Calculated properties

La8GaAl7O24 in Pm-3m; r²SCAN; NN Al–O separation 1.86 angstrom; NN Ga–O separation 1.94 angstrom; NN La–O separation 2.68 angstrom
orthorhombic Ir3Co in No. 25; r²SCAN; NN Co–Ir separation 2.65 angstrom; Ir–Ir nearest-neighbor distance 2.67 angstrom